H/Si0.5Ge0.5(100)-(2×1) at a coverage of one H on each dimer atom, etch step (*Ge)2(*GeH)SiH + HCl(g) → (*Ge)(*GeH)SiHCl + *GeH (HCl breaking the Si-Ge back bond), Si site with initial bond lengths Si-H 1.49 Å and Si-Ge 2.38, 2.39, 2.45 Å, breaking the 2.38 Å bond, 1.22 nm² cell
functional: transition-state theory on rev-vdW-DF2//r2SCAN+rVV10
remark: r2SCAN+rVV10 missed its lab check on barriers; a lower path may exist; one random arrangement of the alloy
log10(r/s⁻¹) for barrier crossing per vacant site from the gas at 1 Torr and 25 °C: -14.6
log10(r/s⁻¹) for barrier crossing per vacant site from the gas at 1 Torr and 250 °C: -6.9
log10(r/s⁻¹) for barrier crossing per vacant site from the gas at 1 Torr and 600 °C: -2.7
log10 k (k in s⁻¹, reaction from the adsorbed state, 25 °C): -8.5
log10 k (k in s⁻¹, reaction from the adsorbed state, 250 °C): 0.3

α-cristobalite SiO2(101) surface with 4.9 single silanol groups/nm², reaction O-H* + AlH3(NMe3) → O-AlH2(NMe3)* + H2 (first ligand exchange), in-plane supercell area of 1.63 nm²
functional: transition-state theory on r2SCAN+rVV10
remark: this method missed its lab check on barriers
log10(r/s⁻¹) per free site from the gas at 1 Torr and 100 °C: 3.9
log10(r/s⁻¹) per free site from the gas at 1 Torr and 200 °C: 3.1
log10(r/s⁻¹) per free site from the gas at 1 Torr and 300 °C: 2.6
log10(r/s⁻¹) per free site from the gas at 1 Torr and 400 °C: 2.3
base-10 logarithm of the forward reaction rate constant (s⁻¹) from the adsorbed complex at 100 °C: 6.1
base-10 logarithm of the forward reaction rate constant (s⁻¹) from the adsorbed complex at 200 °C: 7.4

hydroxylated monoclinic HfO2(001), with 7.6 bridging OH per nm², reaction O-AlMe2* + H2O → O-AlMe(OH)* + CH4 (co-reactant's ligand exchange; following O-H* + AlMe3 → O-AlMe2* + CH4; the grafted Al is bonded to two O and one OH of the surface), 1.06 nm² cell
functional: transition-state theory on RPBE//r2SCAN+rVV10
remark: r2SCAN+rVV10 missed its lab check on barriers; the barrier may be largely the molecule's release from another site; this method's largest rise lies between other states
log10(r/s⁻¹) per free site from the gas at 1 Torr and 200 °C: -5.6
log10(r/s⁻¹) per free site from the gas at 1 Torr and 300 °C: -4.4
log10(r/s⁻¹) per free site from the gas at 1 Torr and 400 °C: -3.5
base-10 logarithm of the forward reaction rate constant (s⁻¹) from the adsorbed complex at 100 °C: 0.3
base-10 logarithm of the forward reaction rate constant (s⁻¹) from the adsorbed complex at 200 °C: 3.0
base-10 logarithm of the forward reaction rate constant (s⁻¹) from the adsorbed complex at 300 °C: 4.7

clean InAs(001) beta2(2x4), reaction Al(CH3)3(g) → Al(CH3)2* + CH3* (dissociative adsorption; Al(CH3)2 goes to the As atom and CH3 to the In atom) at a threefold atom at the trench's edge and the dimer atom that it bears (bare In and bare As), A = 2.96 nm² per surface cell
functional: transition-state theory on r2SCAN+rVV10
remark: this method missed its lab check on barriers
log10(rate/s⁻¹) per free site from the gas at 1 Torr, 700 °C: 4.4
log10 of the surface reaction rate constant in s⁻¹, starting from the adsorbed state, at 400 °C: 11.9
log10 of the surface reaction rate constant in s⁻¹, starting from the adsorbed state, at 550 °C: 12.1
log10 of the surface reaction rate constant in s⁻¹, starting from the adsorbed state, at 700 °C: 12.2

β-Si3N4(10-10) with 4.5 × 10¹⁴ NH2/cm² and 4.5 × 10¹⁴ NH/cm², etch step (*N)SiF3 + HF(g) → *NH + SiF4(g) (HF breaking the last Si-N back bond; once the site has reacted with 2 HF; the site also has a dative bond to *NH2), simulation cell of 1.32 nm²
functional: transition-state theory on HSE06-D3(BJ)//r2SCAN+rVV10
remark: r2SCAN+rVV10 missed its lab check on barriers
log10(r/s⁻¹) for barrier crossing per vacant site from the gas at 1 Torr and 250 °C: -2.3
log10(r/s⁻¹) for barrier crossing per vacant site from the gas at 1 Torr and 600 °C: -0.5
log10 k (k in s⁻¹, reaction from the adsorbed state, 25 °C): -7.5
log10 k (k in s⁻¹, reaction from the adsorbed state, 250 °C): 1.0
log10 k (k in s⁻¹, reaction from the adsorbed state, 600 °C): 5.6

hydroxylated α-Al2O3(0001), with 15.3 bridging OH per nm², reaction O-H* + GeCl4 → O-GeCl3* + HCl (first ligand exchange), 1.37 nm² cell
functional: transition-state theory on HSE06-D3(BJ)//r2SCAN+rVV10
remark: r2SCAN+rVV10 missed its lab check on barriers
log10(r/s⁻¹) per free site from the gas at 1 Torr and 100 °C: 1.0
log10(r/s⁻¹) per free site from the gas at 1 Torr and 200 °C: 1.0
log10(r/s⁻¹) per free site from the gas at 1 Torr and 300 °C: 1.1
log10(r/s⁻¹) per free site from the gas at 1 Torr and 400 °C: 1.1
base-10 logarithm of the forward reaction rate constant (s⁻¹) from the adsorbed complex at 100 °C: 4.5
base-10 logarithm of the forward reaction rate constant (s⁻¹) from the adsorbed complex at 200 °C: 6.1

ZrF4 (amorphous), ligand transfer F* + TiCl4 → Cl* + TiFCl3, which hands Cl to a top Zr atom (originally bonded to 6 F), surface area of 1.39 nm² per cell
functional: transition-state theory on HSE06-D3(BJ)//r2SCAN+rVV10
remark: r2SCAN+rVV10 missed its lab check on barriers; a higher saddle may lie on the way; one site of one small amorphous model; the products lie above the transition state
log10(rate/s⁻¹) per free site, from the gas at 1 Torr and 350 °C: 4.1

H-passivated InN(0001), reaction SiH2Cl2(g) + H* → SiH2Cl* + HCl(g) (exchange with a surface group; the molecule's Cl atom bonds to the surface group's H atom, and the rest of the molecule stays on the surface) at a surface In atom, θ(H) = 3/4, in-plane cell area 1.30 nm²
functional: transition-state theory on ωB97M-V//r2SCAN+rVV10
remark: not checked against measurements; other bonds change too; the products lie above the transition state
log10(rate/s⁻¹) per free site from the gas at 1 Torr, 400 °C: -0.9
log10(rate/s⁻¹) per free site from the gas at 1 Torr, 550 °C: -0.3
log10(rate/s⁻¹) per free site from the gas at 1 Torr, 700 °C: 0.1

bare rutile TiO2(110), ligand transfer O* + SiF4 → O-SiF3* + F*, which hands F to a top Ti atom (originally bonded to 5 O), 1.15 nm² cell
functional: transition-state theory on HSE06-D3(BJ)//r2SCAN+rVV10
remark: not checked against measurements; sensitive to the slab's thickness
log10(rate/s⁻¹) per free site, from the gas at 1 Torr and 150 °C: 4.1
log10(rate/s⁻¹) per free site, from the gas at 1 Torr and 250 °C: 3.6
log10(rate/s⁻¹) per free site, from the gas at 1 Torr and 350 °C: 3.3
log10 of the surface reaction rate constant in s⁻¹ at 150 °C, from the adsorbed state: 7.8
log10 of the surface reaction rate constant in s⁻¹ at 250 °C, from the adsorbed state: 8.6
log10 of the surface reaction rate constant in s⁻¹ at 350 °C, from the adsorbed state: 9.1

Si(111), with one H on each top Si atom, etch step (*Si)3SiI + HI(g) → (*Si)2SiI2 + *SiH (HI breaking the Si-Si back bond), 1.15 nm² cell
functional: transition-state theory on rev-vdW-DF2//r2SCAN+rVV10
remark: r2SCAN+rVV10 missed its lab check on barriers
log10(r/s⁻¹) for barrier crossing per vacant site from the gas at 1 Torr and 25 °C: -27.2
log10(r/s⁻¹) for barrier crossing per vacant site from the gas at 1 Torr and 250 °C: -14.3
log10(r/s⁻¹) for barrier crossing per vacant site from the gas at 1 Torr and 600 °C: -7.3
log10 k (k in s⁻¹, reaction from the adsorbed state, 25 °C): -20.8
log10 k (k in s⁻¹, reaction from the adsorbed state, 250 °C): -6.6

clean Ge(001)-2x1, reaction Si3H8(g) → Si3H7* + H* (dissociative adsorption) at neighbouring atoms of two dimers in one row (bare Ge and bare Ge), A = 2.56 nm² per surface cell
functional: transition-state theory on RPBE//r2SCAN+rVV10
remark: r2SCAN+rVV10 missed its lab check on barriers
log10(rate/s⁻¹) per free site from the gas at 1 Torr, 300 °C: -7.3
log10(rate/s⁻¹) per free site from the gas at 1 Torr, 400 °C: -6.3
log10(rate/s⁻¹) per free site from the gas at 1 Torr, 500 °C: -5.5

hydroxylated hexagonal La2O3(0001), with 10.0 OH per nm², reaction O-TiCl3* + H2O → O-TiCl2(OH)* + HCl (co-reactant's ligand exchange; following O-H* + TiCl4 → O-TiCl3* + HCl; the grafted Ti is bonded to one O and two OH of the surface), 1.20 nm² cell
functional: transition-state theory on RPBE//r2SCAN+rVV10
remark: r2SCAN+rVV10 missed its lab check on barriers; the barrier may be largely the molecule's release from another site
log10(rate/s⁻¹) per free site from the gas at 1 Torr, 200 °C: -1.5
log10(rate/s⁻¹) per free site from the gas at 1 Torr, 300 °C: -0.7
log10(rate/s⁻¹) per free site from the gas at 1 Torr, 400 °C: -0.1
log10 of the surface reaction rate constant in s⁻¹, starting from the adsorbed state, at 100 °C: 3.2
log10 of the surface reaction rate constant in s⁻¹, starting from the adsorbed state, at 200 °C: 5.4
log10 of the surface reaction rate constant in s⁻¹, starting from the adsorbed state, at 300 °C: 6.9

Cl-covered Ge(001)-2×1, reaction H(g) + Cl* → HCl(g) (abstraction by a radical) at a surface Sn atom next to Ge, 2.56 nm² cell
functional: transition-state theory on RPBE//r2SCAN+rVV10
remark: r2SCAN+rVV10 missed its lab check on barriers
log10(rate/s⁻¹) per free site from the gas at 1 Torr, 300 °C: 5.4
log10(rate/s⁻¹) per free site from the gas at 1 Torr, 400 °C: 5.5

TiN(100) surface, no adsorbates or surface termination groups, reaction H2O → OH* + H* (dissociative adsorption), A = 1.16 nm² per surface cell
functional: transition-state theory on rev-vdW-DF2//r2SCAN+rVV10
remark: r2SCAN+rVV10 missed its lab check on barriers; its electronic state is in doubt
log10(rate/s⁻¹) per free site from the gas at 1 Torr, 200 °C: 4.7
log10(rate/s⁻¹) per free site from the gas at 1 Torr, 300 °C: 4.3
log10(rate/s⁻¹) per free site from the gas at 1 Torr, 400 °C: 4.0
log10 of the surface reaction rate constant in s⁻¹, starting from the adsorbed state, at 100 °C: 8.2
log10 of the surface reaction rate constant in s⁻¹, starting from the adsorbed state, at 200 °C: 9.0
log10 of the surface reaction rate constant in s⁻¹, starting from the adsorbed state, at 300 °C: 9.5

GaSb (110) surface, otherwise clean, reaction AsH3(g) + Cl* → AsH2* + HCl(g) (exchange with a surface group; the molecule's H atom bonds to the surface group's Cl atom, and the rest of the molecule stays on the surface) at a surface Ga atom, H bonded to a neighbouring Sb, A = 1.58 nm² per cell
functional: transition-state theory on ωB97M-V//r2SCAN+rVV10
remark: not checked against measurements; the products lie above the transition state
log10(rate/s⁻¹) per free site from the gas at 1 Torr, 400 °C: 2.6
log10(rate/s⁻¹) per free site from the gas at 1 Torr, 550 °C: 2.8
log10(rate/s⁻¹) per free site from the gas at 1 Torr, 700 °C: 2.9
log10 of the surface reaction rate constant in s⁻¹, starting from the adsorbed state, at 400 °C: 7.2
log10 of the surface reaction rate constant in s⁻¹, starting from the adsorbed state, at 550 °C: 8.3
log10 of the surface reaction rate constant in s⁻¹, starting from the adsorbed state, at 700 °C: 9.1

clean GaAs(110), reaction AsH3(g) → AsH2* + H* (dissociative adsorption; AsH2 goes to the Ga atom and H to the N atom) at two bonded surface atoms (bare Ga and bare N), 1.35 nm² cell
functional: transition-state theory on ωB97M-V//r2SCAN+rVV10
remark: r2SCAN+rVV10 missed its lab check on barriers
log10(rate/s⁻¹) per free site from the gas at 1 Torr, 400 °C: -0.3
log10(rate/s⁻¹) per free site from the gas at 1 Torr, 550 °C: 0.3
log10(rate/s⁻¹) per free site from the gas at 1 Torr, 700 °C: 0.8
log10 of the surface reaction rate constant in s⁻¹, starting from the adsorbed state, at 400 °C: 5.2
log10 of the surface reaction rate constant in s⁻¹, starting from the adsorbed state, at 550 °C: 6.6
log10 of the surface reaction rate constant in s⁻¹, starting from the adsorbed state, at 700 °C: 7.6